Simulation summary

* PbTiN2 (P4/nmm): r²SCAN (remark: doubtful) conduction-band effective mass 0.34 m₀
* Sn2GeMgO4, free-standing 2D crystal, uniaxial Δa/a0 = +1.6%, with a the shortest lattice vector: r2SCAN+rVV10 conduction-band effective mass 1.50 m₀